defect complex of an oxygen vacancy and an added sulfur atom near the a-HfO2/a-In2O3 heterointerface, 2.4 Å into the amorphous In2O3 from interface 1 by DFT (r2SCAN) (remark: one site in one model; one charge is only metastable; includes a wider rearrangement of the stack; the same calculation in HSE06 missed its lab check) => (+4/+3) charge transition level above the VBM of amorphous In2O3 2.31 eV